First-principles data

Task: estimate the PET-MAD-S 1.6 (machine-learned potential) result for Sr incorporated on the La sublattice in Y₂LaMg₉ [R3̄m] (1 in 4).
Answer: substitution energy E_sub 0.20 eV

Q: What does DFT (PBEsol) give for Sn incorporated on the Ga sublattice in Ga₂In₂P₃As [Fmm2] (1 in 8) (remark: doubtful)?
A: The substitution energy E_sub is 1.23 eV.